Calculated properties

compound, space group, system, theory, remark, result
MgAl2O4, Cmcm, interstitial O, HSE06, further charges may be stable, trap level Et − Ev (0/-) 4.30 eV; trap depth Ec − Et (0/-) 2.82 eV; trap level Et − Ev (-/2-) 5.34 eV; trap depth Ec − Et (-/2-) 1.78 eV
Cu2HgGeTe2Se2, "C2, #5", lithium substituting for mercury, HSE06, -, trap level Et − Ev (0/-) 0.06 eV; trap depth Ec − Et (0/-) 0.36 eV
ferroelectric orthorhombic hafnium(IV) oxide, -, complex of scandium substituting for hafnium and titanium substituting for hafnium, PBE0, -, trap level Et − Ev (0/-) 1.11 eV; trap level Et − Ev (-/2-) 4.34 eV; trap level Et − Ev (2-/3-) 5.83 eV
MgTe2O5, "Pbcn, #60", "fluorine substituting for oxygen, site 8d at 0.19 0.21 0.18", r2SCAN with HSE06 band edges, -, trap level Et − Ev (+/-) 1.94 eV; trap depth Ec − Et (+/-) 1.42 eV